First-principles data

Crystal & Space group & Case & Method & Result \\
\hline
CuAu-ordered CuAlSe2 & P-4m2, No. 115 & hole transport & r²SCAN+SOC & Seebeck coefficient α for a doping density of 1e+18/cm³ at 600 K 640 μV K⁻¹; Seebeck coefficient α for a doping density of 1e+19/cm³ at 600 K 444 μV K⁻¹; Seebeck coefficient α for a doping density of 1e+20/cm³ at 600 K 258 μV K⁻¹; Seebeck coefficient α for a doping density of 1e+21/cm³ at 600 K 112 μV K⁻¹ \\
scheelite SmVO4 & - & CB electrons & DFT-HSE06 & Seebeck coefficient α for a doping density of 1e+18/cm³ at 900 K -848 μV K⁻¹; Seebeck coefficient α for a doping density of 1e+19/cm³ at 900 K -650 μV K⁻¹; Seebeck coefficient α for a doping density of 1e+20/cm³ at 900 K -452 μV K⁻¹; Seebeck coefficient α for a doping density of 1e+21/cm³ at 900 K -255 μV K⁻¹ \\
cubic ordered In0.75Ga0.25P & P-43m, No. 215 & temperature: 600 K & DFT-r2SCAN & size of cubic forces relative to harmonic forces in per cent for classical thermal motion 23; four-phonon scattering as a percentage of all scattering of heat-carrying phonons 38; wave-like tunneling share of κ_L in percent 1 \\
triclinic La4Cu6MnS10 & P-1, No. 2 & - & DFT-r2SCAN & F_vib(50 K) 31 meV/atom; F_vib(100 K) 27 meV/atom; F_vib(200 K) 7 meV/atom; F_vib(298 K) -24 meV/atom; F_vib(600 K) -161 meV/atom; F_vib(1000 K) -401 meV/atom \\